With MS2, we obtain for ScLaCuGa in F-43m a D(E) averaged from about 0.2 eV below to about 0.2 eV above EF of 0.907 states/eV per atom and a ⟨vF⟩ of 2.365 10⁵ m/s. Calculations on ZrTiSi in I4/mmm with OFR2 yield a D(E) averaged from about 0.2 eV below to about 0.2 eV above EF of 0.939 states/eV per atom. Calculations on La4P3Se in I4/mmm (with the lattice vectors of Y4P3Se) with HSE12s yield a D(E) averaged from about 0.2 eV below to about 0.2 eV above EF of 0.190 states/eV per atom. Calculations on AlBAsSb in R3m with r²SCAN+rVV10 (remark: doubtful: the cell's symmetry or starting geometry may have kept it from a lower structure) yield a D(E) averaged from about 0.2 eV below to about 0.2 eV above EF of 0.148 states/eV per atom. Calculations on Ge5C in I-4m2 with HSE06 hybrid DFT yield a D(E) averaged from about 0.2 eV below to about 0.2 eV above EF of 0.019 states/eV per atom. Calculations on MgZrAuAg in F-43m with TM yield a D(E) averaged from about 0.2 eV below to about 0.2 eV above EF of 0.447 states/eV per atom and a ⟨vF⟩ of 4.886 10⁵ m/s. With HSE06 hybrid DFT, we obtain for CsVP2 in Fd-3m a D(E) averaged from about 0.2 eV below to about 0.2 eV above EF of 0.349 states/eV per atom, an arithmetic mean of the Voigt and Reuss shear moduli of 5.34 GPa, a polycrystalline Young's modulus (Hill) of 15.47 GPa, a second-order elastic constant C11 of 53.83 GPa, a second-order elastic constant C12 of 48.62 GPa and a second-order elastic constant C44 of 8.59 GPa. With WC, we obtain for TiIrGe in P-6m2 (uniaxial strain ε = -1.5% along [0001]) a D(E) averaged from about 0.2 eV below to about 0.2 eV above EF of 0.635 states/eV per atom and a ⟨vF⟩ of 4.444 10⁵ m/s.